Computed values

1. stepped Ir(100) surface with a single Co adatom at a close-packed step: r2SCAN+rVV10 d$_{NN}$(Ir) at the step foot 2.47 angstrom, QTAIM charge at the foot of the step 0.54 e, magnitude of the Hirshfeld-partitioned spin moment at the step foot 2.25 μ_B
2. W monomer on Cu(100) with a quarter of the first-layer atoms replaced by Ir: r2SCAN+rVV10 (remark: a lower site may have been missed; the adatom is metastable, as it's lower once it enters or rearranges the surface; the adatom is partly embedded, or the surface buckles under it; the added element's arrangement is assumed) adatom–Ir bond length (shortest) at the most stable site 2.28 angstrom, adatom height at the lowest-energy site, relative to the outermost atom of the clean surface 1.48 angstrom, Bader charge in the most favourable adsorption site 0.53 e, magnitude of the adatom's Hirshfeld magnetic moment (spin only) at the lowest-energy site 1.67 μ_B